Calculated properties

Y3Cu11 (space group Immm) was studied in r2SCAN+rVV10, where its density equals 7.51 g/cm³, its ΔE vs. competing phases equals 30 meV atom⁻¹, its E_coh equals 4.35 eV/atom and its DOS at the Fermi level equals 0.49 per eV per atom.
Within r2SCAN meta-GGA, ScGa7N8 (space group Cm) is found to have a density of 5.70 g/cm³, a ΔE vs. competing phases of 71 meV atom⁻¹ and an E_coh of 4.66 eV/atom.
Within r2SCAN+rVV10, Tl2SnSb2Te6 (space group P-31m, trigonal) is found to have a density of 6.67 g/cm³, a ΔE vs. competing phases of 44 meV atom⁻¹, an E_coh of 2.81 eV/atom and a DOS at the Fermi level of 0.34 per eV per atom.
Within r2SCAN+rVV10, AsS2 (space group P21, monoclinic) is found to have a density of 3.39 g/cm³, a ΔE vs. competing phases of 18 meV atom⁻¹ and an E_coh of 3.20 eV/atom.
Within r2SCAN+rVV10, Bi5Ir2O12 (bismuth iridium oxide) (space group C2/m, monoclinic) is found to have a density of 9.91 g/cm³, a ΔE vs. competing phases of 54 meV atom⁻¹, an E_coh of 4.44 eV/atom and a DOS at the Fermi level of 0.24 per eV per atom.
In24CrSi23O72 (space group C2, monoclinic) was studied in r2SCAN meta-GGA, where its density equals 4.76 g/cm³, its ΔE vs. competing phases equals 86 meV atom⁻¹ and its E_coh equals 5.46 eV/atom.
Within r2SCAN+rVV10, LaNdSe3 (space group Pnma) is found to have a density of 6.31 g/cm³ and a ΔE vs. competing phases of -6 meV atom⁻¹.
Within r2SCAN meta-GGA, the Sc-Ti-Fe compound ScTi16Fe15 (space group Fm-3m, cubic) is found to have a density of 6.18 g/cm³, a ΔE vs. competing phases of 55 meV atom⁻¹, an E_coh of 4.81 eV/atom and a DOS at the Fermi level of 0.50 per eV per atom.
V8CN8 (space group P-6m2, hexagonal) (spin-paired calculation) was studied in r2SCAN meta-GGA, where its density equals 6.22 g/cm³, its E_coh equals 5.71 eV/atom and its DOS at the Fermi level equals 0.502 per eV per atom.
Within r2SCAN meta-GGA, BePo (space group R3m) (no spin) is found to have a density of 7.14 g/cm³ and an E_coh of 3.08 eV/atom. When BePo (sphalerite, F-43m) is measured, the density is 7.3 g/cm³.
TcAs4 (space group P-1) was studied in r2SCAN meta-GGA, where its density equals 6.80 g/cm³, its ΔE vs. competing phases equals -18 meV atom⁻¹ and its E_coh equals 3.74 eV/atom.
hexagonal VSi2 was studied in r2SCAN meta-GGA, where its density equals 4.75 g/cm³, its ΔE vs. competing phases equals -115 meV atom⁻¹, its E_coh equals 5.13 eV/atom and its DOS at the Fermi level equals 0.52 per eV per atom. Experimentally, VSi2 (P6422) has a density of 4.7 g/cm³ (hexagonal).
BaGa12O19 (barium gallium oxide) (space group P63mc, hexagonal) was studied in r2SCAN meta-GGA, where its density equals 6.31 g/cm³, its ΔE vs. competing phases equals 0 meV atom⁻¹ and its E_coh equals 4.99 eV/atom.
Y3Co2B2N3 (space group I4/mmm, tetragonal) was studied in r2SCAN meta-GGA, where its density equals 6.25 g/cm³, its ΔE vs. competing phases equals -3 meV atom⁻¹, its E_coh equals 6.16 eV/atom and its DOS at the Fermi level equals 0.21 per eV per atom.
PrThCo4 (space group F-43m) (no spin) was studied in r2SCAN meta-GGA, where its density equals 10.87 g/cm³ and its DOS at the Fermi level equals 0.979 per eV per atom.
Within r2SCAN meta-GGA, wurtz-stannite Ag2CdGeS4 is found to have a density of 4.77 g/cm³, a ΔE vs. competing phases of -10 meV atom⁻¹ and an E_coh of 3.24 eV/atom. Measurements on it find a density of 4.8334 g/cm³ (orthorhombic, Pmn2_1, X-ray density).